formula & case & functional & remark & share of the conduction band edge on V [%] & spin splitting of the conduction band edge (minority minus majority) [eV] \\
\hline
V-doped ZnO (P63mc, 2.78% of Zn sites substituted, 1.2×10²¹ cm⁻³) & periodic charge-neutral doping, pristine r2SCAN lattice constants, SOC not included & TASK on r2SCAN geometries & not checked against measurements & 0.8 & 0.036 \\